Simulation summary

ordered Cs0.25Rb0.25Na0.5O (P-3m1, No. 164)
functional: r²SCAN
mean atomic volume: 17.6 A^3/atom